compound & space group & functional & remark & result \\
\hline
Y3SbBi2 & No. 164 & r2SCAN+SOC & - & DOS within ~0.2 eV of EF 0.139 states/eV per atom \\
Hf2CS & No. 166 & SevenNet-l3i5 (machine-learned potential) & without LO-TO splitting & highest optical phonon frequency at Γ 634 cm^-1 \\